First-principles data

Within ωB97M-V/C-PCM//B3LYP-D4, aqueous Hf–N bond cleavage by H2O in Hf(OH)₃-NH₂ (oxidized Hf nitride surface cluster) (3 extra explicit H2O, pure water, hydrolysis reaction) (remark: this method missed its lab check; the change with temperature is unreliable; the metal has fewer neighbors than in many solids, so may react far more easily than its film; the metal may hold too few waters; ωB97M-V's barriers on metals are below measured ones) is found to have a base-10 logarithm of the per-bond Eyring rate (s⁻¹) in neat water at 80 °C of 5.4 and a base-10 logarithm of the per-bond Eyring rate (s⁻¹) in neat water at 160 °C of 6.7.